Simulation summary

Q: What does r2SCAN give for Cu substituting for Zr in amorphous Zr₄₁Si₁₁N₄₈ (averaged over the different sites) (remark: not checked against measurements; a learned potential made the glass; other atoms move most in some hops; some hops don't start from their lowest state; only 2 sites gave a value; sites were chosen for an easy hop of the host's atom)?
A: The hopping barrier to a neighbouring vacant Zr site is 0.18 eV.